Calculated properties

Crystal  Space group  System  Theory  Computed energy band gap [eV]
TaNbAsP  Imm2  +2.4% biaxial strain in the (001) plane, other dimensions held  PBEsol  0.00